First-principles data

1. rutile GeO$_2$, $\mathrm{Ag_{Ge}}$ defect, charge 0, spin 1/2, about D2h symmetry, nucleus: Ge with 6 O at 1.86 to 1.92 Å, 2.92 Å from the atom with the most spin, mean of 2 alike: HSE06 (remark: the isotropic part lacks core polarization) a$_{iso}$(⁷³Ge) 2.17 MHz, ⁷³Ge axial hyperfine parameter b (defined by A∥ = a + 2b) -0.06 MHz
2. Ge, $\mathrm{V_{Ge}}$–$\mathrm{F_{i}}$ center, at the measured lattice, charge 0, spin 1/2, about Cs symmetry, nucleus: Ge with 4 Ge at 2.43 to 2.45 Å, 2.43 Å from the atom with the most spin: HSE06 (remark: sensitive to the k-mesh; the isotropic part lacks core polarization) a$_{iso}$(⁷³Ge) -9.55 MHz, ⁷³Ge axial hyperfine parameter b (defined by A∥ = a + 2b) -2.54 MHz